First-principles data

When wurtzite Al0.75Sc0.25N with Ga on 8.33% of the cation sites (stress-free, one quasi-random Al32Sc12Ga4N48 cell, single domain) is calculated with r²SCAN (remark: the same calculation in r2SCAN+rVV10 missed its lab check), the piezoelectric strain coefficient d33 is 12.6 pm/V, the piezoelectric strain coefficient d31 is -4.8 pm/V, the piezoelectric strain coefficient d15 is -2.5 pm/V and the effective piezoelectric coefficient d33,f of a clamped film along c is 7.96 pm/V.
When polar Pca2₁ HfO2 with cation-site fractions of 3.12% Al and 3.12% Nb (cell and ions relaxed to zero stress, single Hf30AlNbO64 SQS cell, single-domain state, 1 along the long axis, 3 along P measured from the fluorite phase) is calculated with r2SCAN+rVV10 (remark: not checked against measurements), the piezoelectric strain coefficient d33 is -2.0 pm/V, the piezoelectric strain coefficient d31 is -4.0 pm/V, the piezoelectric strain coefficient d32 is -1.9 pm/V, the piezoelectric strain coefficient d15 is -3.5 pm/V, the piezoelectric strain coefficient d24 is 6.9 pm/V and the effective piezoelectric coefficient d33,f of a clamped film along c is -3.67 pm/V.
When hexagonal wurtzite GaN having Zn on 6.25% of its cation sites and compensating vacancies on 2.08% of its N sites (fully relaxed, single Ga45Zn3N47 SQS, single domain) is calculated with r²SCAN (remark: the same calculation in r2SCAN+rVV10 missed its lab check), the piezoelectric strain coefficient d33 is 2.7 pm/V, the piezoelectric strain coefficient d31 is -1.4 pm/V, the piezoelectric strain coefficient d15 is -3.2 pm/V and the effective piezoelectric coefficient d33,f of a clamped film along c is 2.05 pm/V.
We ran r2SCAN+rVV10 on Hf0.5Zr0.5O2 (polar orthorhombic, Pca2_1) co-doped with La on 3.12% and Ga on 3.12% of cation sites, with charge-compensating vacancies on 1.56% of the O sublattice (cell and ions relaxed to zero stress, single Hf15Zr15LaGaO63 SQS cell, single-domain state, 1 along the long axis, 3 along P measured from the fluorite phase) (remark: not checked against measurements) and found that its piezoelectric strain coefficient d33 is -3.3 pm/V, its piezoelectric strain coefficient d31 is -1.9 pm/V, its piezoelectric strain coefficient d32 is -3.2 pm/V, its piezoelectric strain coefficient d15 is -2.2 pm/V, its piezoelectric strain coefficient d24 is 5.9 pm/V and its effective piezoelectric coefficient d33,f of a clamped film along c is -4.87 pm/V.